Simulation summary

## half-Heusler TiPtGe, under uniaxial strain of -1% in the [111] direction
revPBE0 results
calculated minimum direct band gap: 3.241 eV

## RbInS₂ (I4̄m2, #119)
HSE06 results
calculated minimum direct band gap: 2.754 eV

## Ba₂PdPtH₈ (C2/m, #12)
HSE06 results
calculated minimum direct band gap: 3.338 eV
directional harmonic mean hole mass ⟨1/m_h*⟩⁻¹: 0.592 m_0

## ordered Mg₀.₄Zn₀.₆S₀.₈Te₀.₂ (R3m, #160), biaxially strained by -0.75% in the (0001) plane
r²SCAN results
calculated minimum direct band gap: 0.677 eV

## BaCaBeSb₂ (Cmc2₁, #36), biaxially strained by +0.8% in the (100) plane
HSE06 results
calculated minimum direct band gap: 0.927 eV

## Fr₂AsCl₅ (I4mm, #107)
M06-SX results
calculated minimum direct band gap: 4.690 eV

## Zn₄InGaO₇ (P6₃/mmc, #194), biaxially strained by -2.4% in the (0001) plane
r²SCAN results
calculated minimum direct band gap: 1.510 eV

## YAlO₃ (R3̄c, #167)
HSE06 results
calculated minimum direct band gap: 6.809 eV

## RbLiTlSb (R3m, #160)
HSE12 results
calculated minimum direct band gap: 1.373 eV

## Cs2RbInI4 (P2/m)
CAM-B3LYP results
calculated minimum direct band gap: 6.419 eV

## ordered In₀.₅Al₀.₂₅Ga₀.₂₅Te (P1, #1)
PBE0 results
calculated minimum direct band gap: 1.210 eV

## ordered Ga₀.₆Al₀.₄P₀.₆Sb₀.₄ (Imm2, #44), biaxially strained by -3% in the (001) plane
HSE06 results
calculated minimum direct band gap: 0.935 eV